First-principles data

formula, space group, theory, shear modulus of elasticity [GPa], elastic modulus [GPa]
V₆Cu₇O₁₉, P1̄, r2SCAN+U, 34, 95